## Sn4CuPt2 (01-12) surface (space group No. 166)
r2SCAN+rVV10 results
remark: perhaps lowered by a distortion
surface energy per unit area: 0.68 J m-2

## Al4Ru3Mn2 (10-13) surface (space group No. 164)
r²SCAN results
surface energy per unit area: 1.89 J m-2

## TiGe2 (space group P6222), (11-20) surface
r²SCAN results
surface energy per unit area: 1.43 J m-2

## Mo3RbS3 (10-10) surface (space group No. 176)
r²SCAN results
surface energy per unit area: 0.19 J m-2

## Au16RuY15 (311) surface (space group No. 225)
r²SCAN results
surface energy per unit area: 1.11 J m-2

## Li2MnBr6 (space group R-3), (10-17) surface
r2SCAN+rVV10 results
surface energy per unit area: 0.19 J m-2

## MoP (space group P-6m2), (11-22) surface
r²SCAN results
surface energy per unit area: 2.23 J m-2

## InHgCuTe3 (011) surface (space group No. 20)
r2SCAN+rVV10 results
surface energy per unit area: 0.40 J m-2

## Ga6Ni6Li (110) surface (space group No. 71), spin-paired calculation
r²SCAN results
surface energy per unit area: 1.63 J m-2

## BiAc2O2 (101) surface (space group No. 139)
r²SCAN results
surface energy per unit area: 0.65 J m-2

## geikielite (magnesium metatitanate) (space group No. 148), (01-12) slab
r2SCAN+rVV10 results
surface energy per unit area: 1.55 J m-2

## Zr2Ir3Si5 (space group Ibam), (121) surface
r²SCAN results
surface energy per unit area: 1.86 J m-2

## CsCl-type GaIr (110) surface (space group No. 221)
r²SCAN results
surface energy per unit area: 1.16 J m-2

## Al16Ga16SbAs31 (010) surface (space group No. 42)
r²SCAN results
surface energy per unit area: 0.78 J m-2

## Ga11CuSe30 (010) surface (space group No. 1)
r2SCAN+rVV10 results
surface energy per unit area: 0.15 J m-2

## Ho5Tl3 (space group I4/mcm), (100) surface
r²SCAN results
surface energy per unit area: 1.11 J m-2